Ir(111) surface with a 1/4 ML (2×2) oxygen overlayer in fcc hollow sites, surface Ir atom (bonded to 9 Ir, and to Cl of the adsorbate; 1.2 Å below the adsorbate-free surface's top heavy atom) beside adsorbed atomic Cl, at a coverage of 0.98/nm² / PBEsol ΔSCF on r2SCAN+rVV10 geometries / core-level Ir 4f7/2 binding energy (from the Fermi level, calibrated to one measured line) 60.60 eV / core-level Ir 4f7/2 binding-energy shift (relative to the substrate's own line) -0.21 eV